DFT results

Q: What does RPBE give for interstitially dissolved carbon at the asymmetric 22° boundary between (10 -9 -1 7) and (5 -11 6 7) facing planes in hcp ruthenium (MLFF-screened site, rank 3 out of 101 counting from the most stable, areal solute concentration 0.84 atoms/nm²) (remark: not checked against measurements)?
A: The segregation energy E_seg, referenced to the lowest-energy site in bulk Ru (negative means segregation is favorable) is -1.53 eV.